GeIn₂S₂Te₂ [I4̄m2, no. 119] / GGA-PBE / calculated band gap 0.0 eV